Calculated properties

We ran PBEsol on InGa3AsP3 in R3m and found that its lowest optical phonon at the zone centre (negative if imaginary) is 48.44 cm⁻¹.
We ran MACE-MPA-0 (machine-learned potential) on Mn₃Pb in No. 194 and found that its lowest optical phonon at the zone centre (negative if imaginary) is 64.68 cm⁻¹.